Simulation summary

Within LDA, Al3PAs2 in P3m1 is found to have a conduction-band effective mass of 0.31 m0.
Within r2SCAN, Zn2La3 in Immm is found to have a ΔH_f of -0.21 eV per atom.
CdPb3S3Se in Pmmm was studied in PET-OMAD-S (machine-learned potential) (remark: without LO-TO splitting), where its highest Γ-point phonon frequency equals 200 1/cm.
W2SeS2Te in Cm (-1% uniaxial strain parallel to [001]) was studied in r²SCAN+rVV10, where its average volume per atom equals 20.6 A^3/atom.
Within r2SCAN, rhombohedral AlBiO3 in R3c (shear strain of +6.75% between the [1-100] and [11-20] directions) is found to have a strain energy of 15.80 meV per atom and a τ_shear of 6.703 GPa.
Within OFR2, ordered Mg0.25Hg0.75S in P3m1 (shear strain of +4.5% between the [1-100] and [0001] directions) is found to have a strain energy of 1.983 meV per atom and a τ_shear of 0.568 GPa.
Ca2BaCs2Se4 in C2/m was studied in PBEsol (remark: doubtful), where its orientationally averaged effective hole mass (harmonic average) equals 1.188 m0.
Sn4PbTe5 in R-3m was studied in LAK (remark: doubtful: it includes the strain energy of another functional's geometry), where its ΔH_f equals -0.19 eV per atom.
Within PBEsol, ordered In0.5Al0.5N in P3m1 is found to have a cell length a of 3.304 Å, a lattice parameter c of 5.442 Å, a density of 5.481 g/cc and an avg. NN distance r_NN of 1.953 Å.
Within r²SCAN+rVV10, MgLiCsTe2 in C2/m is found to have a ΔH_f of -1.24 eV per atom.
BiAu3Te4 in C2/m was studied in r2SCAN, where its density equals 9.822 g/cc, its avg. NN distance r_NN equals 2.807 Å, its cell length a equals 11.62 Å, its b-axis lattice constant equals 8.468 Å, its lattice parameter c equals 4.505 Å and its conventional unit cell angle β equals 91.86 °.
AlNiIrTa in R3m was studied in N12, where its D(E) averaged from about 0.4 eV below to about 0.4 eV above E_F equals 0.770 states/eV per atom.
MnRuTe4 in P2/m was studied in r²SCAN+rVV10, where its average volume per atom equals 25.0 A^3/atom.
KTaO3 (potassium metatantalate) in Pm-3m was studied in PBEsol, where its ω_max(Γ) of the simulation cell equals 917.0 1/cm.
Within rVV10, N (elemental nitrogen) in C2/c (external pressure of 4 GPa) is found to have a longest center-to-vertex distance in the N coordination polyhedron of 1.103 Å and a (V − V_0)/V_0 of -28.24 %.
Ag2BeGeS4 in I-4 was studied in r²SCAN0+SOC, where its theoretical lowest direct bandgap equals 3.625 eV.
Within PET-OMAD-S (machine-learned potential), ordered Cd0.8Zn0.2Se in I-4m2 is found to have a ΔH_f of -0.58 eV per atom.
Within r2SCAN, PdSn in P63/mmc (remark: without LO-TO splitting) is found to have a highest Γ-point phonon frequency of 210 1/cm.
AgSF6 in Fm-3m was studied in MS1, where its average volume per atom equals 17.1 A^3/atom.
Within HSE06, AlSbO2 in C2/m is found to have a theoretical bandgap of 0.00 eV.
AlPt2Fe2 in C2/m was studied in vdW-DF-C09, where its D(E) averaged from about 0.2 eV below to about 0.2 eV above E_F equals 0.725 states/eV per atom, its spin polarization near the Fermi level equals -45.89 % and its max. atomic spin moment m_s equals 2.627 μB.
Within r2SCAN, AgCu2AsS4 in I-42m is found to have an orientationally averaged effective hole mass (harmonic average) of 0.215 m0.
Sr3SSe2 in Immm was studied in PBEsol+D3(BJ), where its theoretical lowest direct bandgap equals 2.708 eV.
ordered GaSb0.25As0.75 in Cm was studied in optPBE-vdW, where its average volume per atom equals 25.6 A^3/atom.
Within HSE06+BSE, HfBi2MgO6 in R3 (shear strain of +3% between the [11-20] and [0001] directions) is found to have a refractive index n at 589 nm with electron-hole interaction of 2.487.
Within SCAN, YHfPt4Al2 in P-6m2 is found to have a theoretical bandgap of 0.00 eV.
Within r2SCAN, Na2InGaH4 in Amm2 is found to have a frequency of the lowest Γ-point optical mode (negative values denote imaginary frequencies) of -47.78 1/cm.
Within rev-vdW-DF2, Tl2Li2STe3 in C2 (+1% isotropic strain within the (001) plane) is found to have a strain energy of 0.747 meV per atom and a mean in-plane stress σ_∥ (positive = tensile) of 0.376 GPa.
Within GW (G₀W₀@r²SCAN), zinc metasilicate ilmenite is found to have a theoretical bandgap of 6.58 eV.
Within HSE06, Mg2Zn3SSe4 in R3m (-1.6% biaxial strain in the (10-10) plane) is found to have a theoretical bandgap of 2.65 eV.
Ta2CoAl3 in R-3m (+1% uniaxial strain along [11-20]) was studied in r2SCAN, where its ⟨ε_⊥⟩ equals -0.223 %.
HgZnGe2Bi4 in I-4 was studied in r²SCAN+SOC (remark: doubtful: it includes the strain energy of another functional's geometry), where its ΔH_f equals 0.17 eV per atom.